First-principles data

Crystal  Symmetry  System  Functional  Calculated smallest valence-to-conduction band gap at the same k-point [eV]  experimental value
hexagonal diamond Si  P63/mmc  +2% biaxial strain in the (0001) plane  GW (G0W0 from PBE)  1.272  unstrained Si (Fd-3m): smallest direct gap = 3.3 eV (298 K)
GaBP2  P-4m2  -  HSE06@PBE  1.421  -